First-principles data

| Compound | System | Theory | Si-Br distance (forming bond) [Å] | Si-Br Mayer bond order (forming bond) |
|---|---|---|---|---|
| activated complex through which MoBr4 and SiH2Cl2 exchange ligands in the gas phase to form MoHBr3 and SiHBrCl2 | triplet path | ωB97X-D3(BJ) | 2.51 | 0.59 |